Calculated properties

At the r2SCAN+rVV10 level, Cs<sub>2</sub>GeTe<sub>4</sub> (space group Pnma) shows a modulus of rigidity of 10.5 GPa, a tensile modulus of 26.0 GPa, a Poisson coefficient of 0.24, a volumetric mass density of 5.09 g/cm³, a bulk modulus (K) of 16.6 GPa and a universal anisotropy factor A<sub>U</sub> of 0.40. Measurements on Cs2GeTe4 (orthorhombic) find a density of 5.06 g/cm³ (single crystal, X-ray density from lattice parameters).